inverse trirutile Mn₂TeO₆ in P4₂/mnm, tetragonal, uniaxial strain ε = -3% along [110] by DFT (PBEsol) -> mean transverse normal strain 0.487 %